First-principles data

crystal, space group, system, functional, surface energy [J/m^2]
Cs2ZnBr4, Pnma, "(010) surface, ending in Br over Cs2ZnBr2", r2SCAN+rVV10, 0.20